Simulation summary

Calculations on lautite (CuAsS) with r2SCAN+rVV10 yield a DOS within ~0.4 eV of EF of 0.073 states/eV per atom. Calculations on rhombohedral Co4CaO8 [R-3m, #166] with PBE (remark: doubtful) yield a DOS within ~0.4 eV of EF of 0.541 states/eV per atom. Calculations on L10 AuNi (AFM, alternating (001) planes) with r2SCAN+rVV10 (remark: doubtful) yield a DOS within ~0.4 eV of EF of 1.075 states/eV per atom. With SCAN, we obtain for orthorhombic WSiO4 [Pnc2, #30] a DOS within ~0.4 eV of EF of 0.319 states/eV per atom. Calculations on trigonal Sn4C9Si3 [P3m1, #156] (biaxially strained by +2.4% in the (0001) plane) with r2SCAN+SOC yield a DOS within ~0.4 eV of EF of 0.147 states/eV per atom. Calculations on orthorhombic VMo3S2Te6 [Pmm2, #25] (biaxially strained by +3% in the (010) plane) with r2SCAN yield a DOS within ~0.4 eV of EF of 0.354 states/eV per atom. Calculations on trigonal NbZrHf4N6 [P3m1, #156] (biaxially strained by -1.5% in the (0001) plane) with PBE yield a DOS within ~0.4 eV of EF of 0.321 states/eV per atom and an average in-plane stress (tensile positive) of -7.236 GPa. Calculations on monoclinic MoZrN2 [C2/m, #12] with LDA (remark: doubtful: the average over energy may be far from the value at the Fermi level itself, and can even change the other way) yield a DOS within ~0.4 eV of EF of 0.396 states/eV per atom.